a shorted metal-ferroelectric-metal structure of Pca2_1 Hf0.5Zr0.5O2(111) with Ru(0001) as top and bottom electrodes (6 cation planes thick, ordered alloy, hcp Ru strained to fit the film, abrupt single-domain model, polarization counted from cubic fluorite, with 1/2 O removed and 1/2 F added for each outermost cation at its top interface, polarized toward the top interface) was studied in PBEsol on r2SCAN+rVV10 geometries (remark: not checked against measurements), where its top-contact Schottky barrier for electrons minus that of the stoichiometric contact equals -0.13 eV.